Simulation summary

amorphous InZnO_x (In/Zn = 1/2), O atom (neighbours Zn at 1.99 Å (which has 5 O), Zn at 2.05 Å (4 O), In at 2.06 Å (4 O), Zn at 2.07 Å (5 O); 2.98 Å from the defect) at an O vacancy holding one H (charge +1; as H on metal; the missing O was bonded to 2 In and 2 Zn; nearest metals Zn at 1.9 Å, In at 2.3 Å, Zn at 2.6 Å, In at 2.7 Å and Zn at 3.1 Å) | HSE06 on r²SCAN geometries (remark: such values missed their lab check; a learned potential made the glass) | quadrupole coupling C_Q of ¹⁷O: -3.79 MHz | field-gradient asymmetry η: 0.42
amorphous InGaO_x (In/Ga = 1/2), O atom (bonded to 1 In and 2 Ga; 2.97 Å from the defect) at an O vacancy (charge +2; the missing O was bonded to 2 In and 1 Ga; nearest metals Ga at 2.1 Å, In at 2.2 Å, In at 2.4 Å, Ga at 2.9 Å and Ga at 3.4 Å) | r²SCAN (remark: such values missed their lab check; a learned potential made the glass) | quadrupole coupling C_Q of ¹⁷O: 6.01 MHz | field-gradient asymmetry η: 0.24